DFT results

## osmium diselenide (OsSe2) (space group #58)
GLLB-SC results
calculated band gap: 0.98 eV

## AlCuCo (space group #156)
DFT-PBE results
density of states within about 0.2 eV of the Fermi level: 0.812 states/eV per atom
mean Fermi velocity: 2.622 10⁵ m/s
spin polarisation near the Fermi level: -49.01 %
largest spin moment on one atom: 1.189 μB
Drude plasma energy (mean over directions): 4.971 eV
Drude plasma energy (in the basal plane): 4.643 eV

## NbTaNa2O6 (space group #123)
hybrid DFT (HSE06) results
calculated band gap: 3.01 eV

## GaAlP2 (space group P3m1), -1.6% uniaxial strain along [0001]
DFT-PBE results
remark: without LO-TO splitting
highest zone-center phonon: 430 cm-1